Calculations on SrGaPbH in P3m1 with HSE06 yield a density ρ of 6.62 g/cc and a formation energy ΔEcp relative to the most competing phases of 42 meV per atom. Calculations on TiFeCo4Si2 in P4/mmm with r²SCAN yield a density ρ of 7.25 g/cc, a formation energy ΔEcp relative to the most competing phases of 15 meV per atom, an E_coh per atom of 5.23 eV/atom and a density of states at the Fermi level of 0.15 per eV per atom. Calculations on Na2La4Cd2O9 in R-3m with r²SCAN yield a density ρ of 6.02 g/cc, a formation energy ΔEcp relative to the most competing phases of 83 meV per atom and an E_coh per atom of 5.34 eV/atom. With r²SCAN, we obtain for Be2SiON2 in I-4m2 a density ρ of 3.18 g/cc, a formation energy ΔEcp relative to the most competing phases of 31 meV per atom and an E_coh per atom of 6.01 eV/atom.